DFT results

## reaction Rh(CH2CHCHCH2)(Cp)* → Rh(cyclo[CCHCHCHCH])(CH2CHCHCH2)* + H* on Rh(111) precovered with 12.7 H per nm², 1.57 nm² of surface per periodic cell
rev-vdW-DF2 results
remark: this method missed its lab check on clean surfaces' barriers; the barrier may be too high, as the path starts above the reactants' lowest state
energy of the activated complex relative to the reactant in the gas phase: -0.47 eV
coverage-induced shift of the transition-state energy from its clean-surface value, both relative to the gas phase: 1.82 eV

## bond-breaking step HCOOH* → COOH* + H* on oxygen-precovered ruthenium (0001), 5.9 O nm⁻², 1.02 nm² of surface per periodic cell
rev-vdW-DF2 results
remark: this method missed its lab check on clean surfaces' barriers; the barrier may be too high, as the path starts above the reactants' lowest state; any barrier to entering the layer is left out
energy of the activated complex relative to the reactant in the gas phase: -0.16 eV